r2SCAN+rVV10 run on BiFeInTe4 [Pc] finished: largest atomic moment = 3.12 μB, magnetisation = 0.00 T, lead of parallel spins over the best other order = -268 meV per magnetic atom
r2SCAN+rVV10 run on pyrochlore Tc₂Bi₂O₇ finished: volume = 12.8 Å³/atom
r2SCAN+rVV10 run on LiBeBi [P63mc], (10-11) surface finished: surface energy = 0.72 J/m2
r2SCAN+DMFT at 600 K with a fixed double counting run on CoMnGe₄ [I4/m] finished: magnetic ions' share of the states at the poorer edge of the gap by DMFT, taken as 0 if there is no gap or a wide band sets it = 0.00 %, mean lasting moment of the Mn atoms by DMFT = 2.63 μB